{"compound": "(010) GeSi2N4 surface", "space_group": "P21/m, No. 11", "system": "slab thickness = 7.4 Å", "method": "HSE06@PBE", "valence band maximum below the vacuum level [eV]": 6.67}
{"compound": "ScAl2N3", "space_group": "P3m1", "method": "PBEsol", "lattice constant a [Å]": 3.193, "lattice parameter c [Å]": 7.953}
{"compound": "GaAl", "space_group": "Cm", "system": "(010) surface, 4.5 Å film", "method": "PBEsol", "electron work function [eV]": 4.36}
{"compound": "(11-20) RuMo surface", "space_group": "P-6m2, No. 187", "system": "slab thickness = 6.9 Å", "method": "PBE", "surface formation energy [J m-2]": 2.67}
{"compound": "ordered MoSe0.5Te1.5", "space_group": "Pm, No. 6", "system": "sheet, 2-layer-thick film", "method": "LDA", "remark": "doubtful", "electron work function [eV]": 4.71}
{"compound": "WGeSi", "space_group": "I4mm, No. 107", "method": "PBE", "atomic volume [Å^3/atom]": 14.6}
{"compound": "ordered Ba0.5Sr0.5TiO3", "space_group": "Amm2, No. 38", "system": "N_O center (site 3 of 3), N doping level: 16.7%", "method": "PBEsol", "net spin magnetisation per cell [Bohr magnetons]": 1, "maximum atom-resolved spin moment [Bohr magnetons]": 0.467}
{"compound": "(100) KC surface", "space_group": "Immm, No. 71", "system": "slab thickness = 11.7 Å", "method": "HSE03", "valence band maximum below the vacuum level [eV]": 4.55}